{"formula": "NiPt₃Ti", "sg": "C2/m, #12", "xc": "r2SCAN", "site-projected magnetic moment of Ti [μB]": -0.09, "site-projected magnetic moment of Ni [μB]": 0.68}